First-principles data

1. HfO₂(1̄11) (monoclinic, hydroxylated, 2.3 terminal OH nm⁻² + 2.3 bridging OH nm⁻²), surface Hf atom (bonded to 6 O, and to Co of the adsorbate; 1.6 Å below the adsorbate-free surface's top heavy atom) beside intact adsorbed CoCp(CO)2, surface coverage 0.76 nm⁻²: r²SCAN ΔSCF on r²SCAN+rVV10 geometries (remark: its lab check passed, but had no case like this; its calibration, in a metal, may not carry over; a bond of the surface opens; less sure, as electrons probably drifted into a level that the hole pulls down; less sure for a transition metal in a compound) Hf 4f7/2 BE (vs. E_vac of the adsorbate-free surface, one-point calibration to experiment) 21.36 eV